Computed values

Ca3Cu2O4Br2 [I4/mmm]
functional: DFT (LDA)
mean density of states in a window of roughly ±0.4 eV centred on EF: 0.148 states/eV per atom

AgMnTiS4 [Imma], In substituting for Ti, 1 in 4
functional: TM
mean density of states in a window of roughly ±0.4 eV centred on EF: 0.407 states/eV per atom
cell spin magnetic moment: 0.050 μ_B
largest local spin magnetic moment μ_spin: 3.103 μ_B

RuPt2CuAl2 [P-4m2], neutral copper vacancy (V_Cu), 24-atom cell
functional: hybrid DFT (HSE06)
mean density of states in a window of roughly ±0.4 eV centred on EF: 0.439 states/eV per atom

CuPd6AuSn4 [P-3m1], silver at the gold position (Ag_Au), 1 in 4
functional: HSEsol
mean density of states in a window of roughly ±0.4 eV centred on EF: 0.258 states/eV per atom

Fe3Co2Ni2 [R3m]
functional: DFT (r2SCAN)
mean density of states in a window of roughly ±0.4 eV centred on EF: 0.895 states/eV per atom
near-EF spin polarization: -70.34 %
largest local spin magnetic moment μ_spin: 2.890 μ_B

Y3CuAl3Ge2 [P31m], neutral yttrium vacancy (V_Y), 27-atom cell
functional: DFT (r2SCAN)
mean density of states in a window of roughly ±0.4 eV centred on EF: 0.392 states/eV per atom

Fe13Si3 [Pm-3m], neutral silicon vacancy (V_Si), 32-atom cell
functional: DFT (LDA)
mean density of states in a window of roughly ±0.4 eV centred on EF: 1.111 states/eV per atom
near-EF spin polarization: 10.76 %
cell spin magnetic moment: 46.83 μ_B
largest local spin magnetic moment μ_spin: 2.243 μ_B

Sc4RhNi2 [R-3m]
functional: r2SCAN+rVV10
mean density of states in a window of roughly ±0.4 eV centred on EF: 0.579 states/eV per atom

Ti3Sn [Pm-3m], zinc at the tin position (Zn_Sn), 1 in 8
functional: WC
mean density of states in a window of roughly ±0.4 eV centred on EF: 1.470 states/eV per atom

RuRh2Co2Al5 [P2/m]
functional: DFT (r2SCAN)
mean density of states in a window of roughly ±0.4 eV centred on EF: 0.240 states/eV per atom
ΔH_mix relative to Ru3Co2Al5 (P2/m) and Rh3Co2Al5 (P2/m): -26.73 meV/atom

CaCuF5 [C2/c], sodium at the calcium position (Na_Ca), 1 in 4
functional: DFT-PBEsol
remark: not the ground state
mean density of states in a window of roughly ±0.4 eV centred on EF: 0.328 states/eV per atom
near-EF spin polarization: 45.45 %
cell spin magnetic moment: 2.935 μ_B
largest local spin magnetic moment μ_spin: 0.453 μ_B

HfPd3Ga2 [P-3m1], copper at the palladium position (Cu_Pd) (next to 7 Ga, 1 Hf and 6 Pd), 1 in 18
functional: r2SCAN+SOC
mean density of states in a window of roughly ±0.4 eV centred on EF: 0.422 states/eV per atom

Hf2ZrIrAu2Al3 [Amm2], titanium at the zirconium position (Ti_Zr), 1 in 4
functional: DFT (LDA)
mean density of states in a window of roughly ±0.4 eV centred on EF: 0.580 states/eV per atom

Ba2ZnSi3 [Fmmm]
functional: DFT (LDA)
mean density of states in a window of roughly ±0.4 eV centred on EF: 0.441 states/eV per atom

Mo2Ga2C [P63/mmc]
functional: HSE12s
mean density of states in a window of roughly ±0.4 eV centred on EF: 0.330 states/eV per atom

Sc2TiNbGe2 [P-4m2]
functional: vdW-DF3-opt1
mean density of states in a window of roughly ±0.4 eV centred on EF: 0.776 states/eV per atom

Mn12Ge5 [R32]
functional: DFT (r2SCAN)
mean density of states in a window of roughly ±0.4 eV centred on EF: 0.675 states/eV per atom
near-EF spin polarization: -47.82 %
largest local spin magnetic moment μ_spin: 3.800 μ_B

V2GaC [P63/mmc], Ta substituting for V, 25% Ta
functional: DFT (r2SCAN)
mean density of states in a window of roughly ±0.4 eV centred on EF: 0.528 states/eV per atom

Ca2Rh3As [R-3m], neutral antisite arsenic on the rhodium sublattice (As_Rh), 24-atom cell
functional: SOGGA
mean density of states in a window of roughly ±0.4 eV centred on EF: 0.528 states/eV per atom

La6In2CO [Fm-3m], scandium at the indium position (Sc_In), 1 in 8
functional: r2SCAN+rVV10
mean density of states in a window of roughly ±0.4 eV centred on EF: 0.653 states/eV per atom

Sn2Ge5C [Pm], neutral hydrogen at an interstitial site (H_i), 32-atom cell
functional: hybrid DFT (HSE06)
mean density of states in a window of roughly ±0.4 eV centred on EF: 0.132 states/eV per atom

V9Te8 [P1], Mo substituting for V (site 1 of 9), 1 in 18
functional: DFT (LDA)
mean density of states in a window of roughly ±0.4 eV centred on EF: 0.706 states/eV per atom

PtNi2Si3 [R3m], neutral Si-on-Pt antisite, 24-atom cell
functional: DFT (r2SCAN)
mean density of states in a window of roughly ±0.4 eV centred on EF: 0.347 states/eV per atom

Pd9CuSn2 [P4/mmm], indium at the palladium position (In_Pd) (site 1 of 4), 1 in 18
functional: hybrid DFT (HSE06)
mean density of states in a window of roughly ±0.4 eV centred on EF: 0.349 states/eV per atom

YNiP [P63/mmc]
functional: sX-LDA
mean density of states in a window of roughly ±0.4 eV centred on EF: 0.390 states/eV per atom

Ta2Pt2Se5Te3 [P3m1]
functional: SCAN+rVV10
mean density of states in a window of roughly ±0.4 eV centred on EF: 0.377 states/eV per atom

Zr2TiSn [P4/mmm]
functional: DFT (r2SCAN)
mean density of states in a window of roughly ±0.4 eV centred on EF: 1.195 states/eV per atom

VW2Ge3Si3 [I4mm], indium at the germanium position (In_Ge) (next to 1 Ge, 4 Si, 1 V and 4 W), 1 in 12
functional: DFT (r2SCAN)
mean density of states in a window of roughly ±0.4 eV centred on EF: 0.286 states/eV per atom

U3Fe2Si7 [P2/m], niobium at the uranium position (Nb_U) (next to 2 Fe and 12 Si), 1 in 6
functional: DFT (LDA)
mean density of states in a window of roughly ±0.4 eV centred on EF: 1.342 states/eV per atom
near-EF spin polarization: 38.58 %
cell spin magnetic moment: 5.783 μ_B
largest local spin magnetic moment μ_spin: 1.280 μ_B

LaPdCuSn2 [Cmme], Pt substituting for Pd, 1 in 6
functional: DFT (r2SCAN)
mean density of states in a window of roughly ±0.4 eV centred on EF: 0.412 states/eV per atom

ZrTi6Ge4 [C2/m]
functional: N12
mean density of states in a window of roughly ±0.4 eV centred on EF: 1.020 states/eV per atom

Sr5Ga2Bi [Fmmm], aluminum at the gallium position (Al_Ga), 1 in 8
functional: DFT (r2SCAN)
mean density of states in a window of roughly ±0.4 eV centred on EF: 0.801 states/eV per atom